Calculated properties

| Crystal | Symmetry | System | Method | Result | experiment |
|---|---|---|---|---|---|
| Al4SnSb | P4/mmm | - | HISS+SOC | DOS near E_F (about ±0.2 eV) 0.368 states/eV per atom | - |
| MgY4Ga3 | P4/mmm | - | PBEsol | DOS near E_F (about ±0.2 eV) 0.598 states/eV per atom; Voigt–Reuss–Hill shear modulus 35.50 GPa; polycrystalline Young's modulus (Hill) 89.91 GPa; elastic stiffness coefficient c11 128.0 GPa; elastic stiffness coefficient c12 11.70 GPa; elastic stiffness coefficient c13 53.38 GPa | - |
| tetragonal V2NbSi2 (vanadium niobium silicide) | P4/mbm, tetragonal | using the Ti2NbSi2 cell parameters | r2SCAN | DOS near E_F (about ±0.2 eV) 0.745 states/eV per atom | - |
| RuCoNiAl3 | P4mm | +2% biaxial strain in the (110) plane, other dimensions held | PBEsol | DOS near E_F (about ±0.2 eV) 0.419 states/eV per atom; elastic strain energy 13.46 meV atom⁻¹; average in-plane stress (tensile positive) 8.444 GPa | - |
| tetragonal Mo2SiP | P4mm, tetragonal | - | PBEsol | DOS near E_F (about ±0.2 eV) 0.362 states/eV per atom; average Fermi velocity 5.135 10⁵ m/s; Voigt–Reuss–Hill shear modulus 154.5 GPa; polycrystalline Young's modulus (Hill) 379.0 GPa; elastic stiffness coefficient c11 394.9 GPa; elastic stiffness coefficient c12 149.9 GPa | - |
| tetragonal intermetallic Ti3MoGa2 | P4/mmm, tetragonal | - | r2SCAN | DOS near E_F (about ±0.2 eV) 0.532 states/eV per atom; isotropically averaged Drude plasma energy 2.218 eV; in-plane Drude plasma frequency 2.478 eV; ρ × λ (directional average) 25.95 10⁻¹⁶ Ω m²; product of resistivity and electron mean free path in the ab plane 20.85 10⁻¹⁶ Ω m²; ρ × λ parallel to the c axis 50.80 10⁻¹⁶ Ω m² | - |
| Co2InGe2 | P-3m1 | - | HSEsol | DOS near E_F (about ±0.2 eV) 0.234 states/eV per atom | - |
| Nb3In | Cmmm | - | LAK | DOS near E_F (about ±0.2 eV) 0.884 states/eV per atom | - |
| orthorhombic intermetallic MgPd5 | Cmmm, orthorhombic | at 4.5 GPa | LDA | DOS near E_F (about ±0.2 eV) 0.977 states/eV per atom | - |
| tetragonal ZrTiCu2Si4 (zirconium titanium copper silicide) | P4mm, tetragonal | - | r²SCAN+SOC | DOS near E_F (about ±0.2 eV) 0.423 states/eV per atom | - |
| MnRh | Pm-3m | - | r2SCAN | DOS near E_F (about ±0.2 eV) 0.817 states/eV per atom; average Fermi velocity 4.076 10⁵ m/s; spin polarization around the Fermi energy 68.15 %; maximum atom-resolved spin moment 3.764 μB | MnRh (tetragonal CuAu (L1_0) type, P4/mmm): ordered moment = 2.3 μB (for Mn, 77 K, neutron diffraction) |
| tetragonal TaNi2Si2 (tantalum nickel silicide) | I4/mmm, tetragonal | - | mBEEF | DOS near E_F (about ±0.2 eV) 0.439 states/eV per atom | - |